Computed values

We ran DFT (PBEsol) on monoclinic PtNiSi₂ (space group Pm) and found that its avg. distance from Ni to its 10 NNs is 2.550 Å.